DFT results

tetragonal Mn6IrNiN2 (space group P4/mmm), at 2.5 GPa by PBEsol -> density of states N(E) averaged over approximately E_F ± 0.2 eV 1.212 states/eV per atom